Relaxed structures from a DFT study of AlAs (F-43m); under a constant hydrostatic pressure of 4 GPa, in tension along [111]

They can include metastable forms, forms that only their symmetry keeps from distorting, and reference structures, such as a clean host or a free molecule. Many lattices were held, and may come from another functional.

The crystal (AlAs), relaxed in r2SCAN with its tensile strain held at 1% and its other strains free, under a hydrostatic pressure of 4 GPa:
{"group": "R3m", "cell": {"a": 3.941, "c": 9.772}, "sites": [["Al", "3a", 0, 0, 0.0006], ["As", "3a", 0, 0, 0.2494]]}

The crystal (AlAs), relaxed in r2SCAN with its tensile strain held at 2.5% and its other strains free, under a hydrostatic pressure of 4 GPa:
{"group": "R3m", "cell": {"a": 3.928, "c": 9.917}, "sites": [["Al", "3a", 0, 0, 0.9985], ["As", "3a", 0, 0, 0.7515]]}

The crystal (AlAs), relaxed in r2SCAN with its tensile strain held at 5% and its other strains free, under a hydrostatic pressure of 4 GPa:
{"group": "R3m", "cell": {"a": 3.908, "c": 10.159}, "sites": [["Al", "3a", 0, 0, 0.0027], ["As", "3a", 0, 0, 0.2473]]}

The crystal (AlAs), relaxed in r2SCAN with its tensile strain held at 7.5% and its other strains free, under a hydrostatic pressure of 4 GPa:
{"group": "R3m", "cell": {"a": 3.892, "c": 10.4}, "sites": [["Al", "3a", 0, 0, 0.9965], ["As", "3a", 0, 0, 0.7535]]}

The crystal (AlAs), relaxed in r2SCAN with its tensile strain held at 10% and its other strains free, under a hydrostatic pressure of 4 GPa:
{"group": "R3m", "cell": {"a": 3.878, "c": 10.642}, "sites": [["Al", "3a", 0, 0, 0.004], ["As", "3a", 0, 0, 0.246]]}

The crystal (AlAs), relaxed in r2SCAN with its tensile strain held at 12.5% and its other strains free, under a hydrostatic pressure of 4 GPa:
{"group": "R3m", "cell": {"a": 3.866, "c": 10.884}, "sites": [["Al", "3a", 0, 0, 0.9959], ["As", "3a", 0, 0, 0.7541]]}

The crystal (AlAs), relaxed in r2SCAN with its tensile strain held at 15% and its other strains free, under a hydrostatic pressure of 4 GPa:
{"group": "R3m", "cell": {"a": 3.858, "c": 11.126}, "sites": [["Al", "3a", 0, 0, 0.9962], ["As", "3a", 0, 0, 0.7538]]}

The crystal (AlAs), relaxed in r2SCAN with its tensile strain held at 17.5% and its other strains free, under a hydrostatic pressure of 4 GPa:
{"group": "R3m", "cell": {"a": 3.853, "c": 11.368}, "sites": [["Al", "3a", 0, 0, 0.003], ["As", "3a", 0, 0, 0.247]]}

The crystal (AlAs), relaxed in r2SCAN with its tensile strain held at 22.5% and its other strains free, under a hydrostatic pressure of 4 GPa:
{"group": "R3m", "cell": {"a": 3.852, "c": 11.852}, "sites": [["Al", "3a", 0, 0, 0], ["As", "3a", 0, 0, 0.75]]}

The crystal (AlAs), relaxed in r2SCAN with its tensile strain held at 20% and its other strains free, under a hydrostatic pressure of 4 GPa:
{"group": "R3m", "cell": {"a": 3.851, "c": 11.61}, "sites": [["Al", "3a", 0, 0, 0.9983], ["As", "3a", 0, 0, 0.7517]]}

The crystal (AlAs), relaxed in PBEsol with its tensile strain held at 1% and its other strains free, under a hydrostatic pressure of 4 GPa:
{"group": "R3m", "cell": {"a": 3.937, "c": 9.764}, "sites": [["Al", "3a", 0, 0, 0.9993], ["As", "3a", 0, 0, 0.7507]]}

The crystal (AlAs), relaxed in PBEsol with its tensile strain held at 2.5% and its other strains free, under a hydrostatic pressure of 4 GPa:
{"group": "R3m", "cell": {"a": 3.923, "c": 9.91}, "sites": [["Al", "3a", 0, 0, 0.9984], ["As", "3a", 0, 0, 0.7516]]}

The crystal (AlAs), relaxed in PBEsol with its tensile strain held at 5% and its other strains free, under a hydrostatic pressure of 4 GPa:
{"group": "R3m", "cell": {"a": 3.9, "c": 10.151}, "sites": [["Al", "3a", 0, 0, 0.997], ["As", "3a", 0, 0, 0.753]]}

The crystal (AlAs), relaxed in PBEsol with its tensile strain held at 7.5% and its other strains free, under a hydrostatic pressure of 4 GPa:
{"group": "R3m", "cell": {"a": 3.883, "c": 10.393}, "sites": [["Al", "3a", 0, 0, 0.9961], ["As", "3a", 0, 0, 0.7539]]}

The crystal (AlAs), relaxed in PBEsol with its tensile strain held at 10% and its other strains free, under a hydrostatic pressure of 4 GPa:
{"group": "R3m", "cell": {"a": 3.866, "c": 10.635}, "sites": [["Al", "3a", 0, 0, 0.0045], ["As", "3a", 0, 0, 0.2455]]}

The crystal (AlAs), relaxed in PBEsol with its tensile strain held at 12.5% and its other strains free, under a hydrostatic pressure of 4 GPa:
{"group": "R3m", "cell": {"a": 3.853, "c": 10.876}, "sites": [["Al", "3a", 0, 0, 0.0048], ["As", "3a", 0, 0, 0.2452]]}

The crystal (AlAs), relaxed in PBEsol with its tensile strain held at 15% and its other strains free, under a hydrostatic pressure of 4 GPa:
{"group": "R3m", "cell": {"a": 3.843, "c": 11.118}, "sites": [["Al", "3a", 0, 0, 0.9953], ["As", "3a", 0, 0, 0.7547]]}

The crystal (AlAs), relaxed in PBEsol with its tensile strain held at 17.5% and its other strains free, under a hydrostatic pressure of 4 GPa:
{"group": "R3m", "cell": {"a": 3.836, "c": 11.36}, "sites": [["Al", "3a", 0, 0, 0.0042], ["As", "3a", 0, 0, 0.2458]]}

The crystal (AlAs), relaxed in PBEsol with its tensile strain held at 22.5% and its other strains free, under a hydrostatic pressure of 4 GPa:
{"group": "R3m", "cell": {"a": 3.829, "c": 11.843}, "sites": [["Al", "3a", 0, 0, 0.9981], ["As", "3a", 0, 0, 0.7519]]}

The crystal (AlAs), relaxed in PBEsol with its tensile strain held at 25% and its other strains free, under a hydrostatic pressure of 4 GPa:
{"group": "R3m", "cell": {"a": 3.831, "c": 12.085}, "sites": [["Al", "3a", 0, 0, 0.9999], ["As", "3a", 0, 0, 0.7501]]}

The crystal (AlAs), relaxed in PBEsol with its tensile strain held at 20% and its other strains free, under a hydrostatic pressure of 4 GPa:
{"group": "R3m", "cell": {"a": 3.831, "c": 11.601}, "sites": [["Al", "3a", 0, 0, 0.0032], ["As", "3a", 0, 0, 0.2468]]}

The crystal (AlAs), relaxed in RPBE with its tensile strain held at 1% and its other strains free, under a hydrostatic pressure of 4 GPa:
{"group": "R3m", "cell": {"a": 3.995, "c": 9.906}, "sites": [["Al", "3a", 0, 0, 0.0006], ["As", "3a", 0, 0, 0.2494]]}

The crystal (AlAs), relaxed in RPBE with its tensile strain held at 2.5% and its other strains free, under a hydrostatic pressure of 4 GPa:
{"group": "R3m", "cell": {"a": 3.982, "c": 10.053}, "sites": [["Al", "3a", 0, 0, 0.9985], ["As", "3a", 0, 0, 0.7515]]}

The crystal (AlAs), relaxed in RPBE with its tensile strain held at 5% and its other strains free, under a hydrostatic pressure of 4 GPa:
{"group": "R3m", "cell": {"a": 3.963, "c": 10.298}, "sites": [["Al", "3a", 0, 0, 0.9974], ["As", "3a", 0, 0, 0.7526]]}

The crystal (AlAs), relaxed in RPBE with its tensile strain held at 7.5% and its other strains free, under a hydrostatic pressure of 4 GPa:
{"group": "R3m", "cell": {"a": 3.946, "c": 10.543}, "sites": [["Al", "3a", 0, 0, 0.9967], ["As", "3a", 0, 0, 0.7533]]}

The crystal (AlAs), relaxed in RPBE with its tensile strain held at 10% and its other strains free, under a hydrostatic pressure of 4 GPa:
{"group": "R3m", "cell": {"a": 3.932, "c": 10.788}, "sites": [["Al", "3a", 0, 0, 0.9962], ["As", "3a", 0, 0, 0.7538]]}

The crystal (AlAs), relaxed in RPBE with its tensile strain held at 12.5% and its other strains free, under a hydrostatic pressure of 4 GPa:
{"group": "R3m", "cell": {"a": 3.921, "c": 11.033}, "sites": [["Al", "3a", 0, 0, 0.9961], ["As", "3a", 0, 0, 0.7539]]}

The crystal (AlAs), relaxed in RPBE with its tensile strain held at 15% and its other strains free, under a hydrostatic pressure of 4 GPa:
{"group": "R3m", "cell": {"a": 3.913, "c": 11.279}, "sites": [["Al", "3a", 0, 0, 0.0035], ["As", "3a", 0, 0, 0.2465]]}

The crystal (AlAs), relaxed in RPBE with its tensile strain held at 17.5% and its other strains free, under a hydrostatic pressure of 4 GPa:
{"group": "R3m", "cell": {"a": 3.907, "c": 11.524}, "sites": [["Al", "3a", 0, 0, 0.9973], ["As", "3a", 0, 0, 0.7527]]}

The crystal (AlAs), relaxed in RPBE with its tensile strain held at 22.5% and its other strains free, under a hydrostatic pressure of 4 GPa:
{"group": "R3m", "cell": {"a": 3.905, "c": 12.014}, "sites": [["Al", "3a", 0, 0, 0.0004], ["As", "3a", 0, 0, 0.7496]]}

The crystal (AlAs), relaxed in RPBE with its tensile strain held at 20% and its other strains free, under a hydrostatic pressure of 4 GPa:
{"group": "R3m", "cell": {"a": 3.904, "c": 11.769}, "sites": [["Al", "3a", 0, 0, 0.0014], ["As", "3a", 0, 0, 0.2486]]}
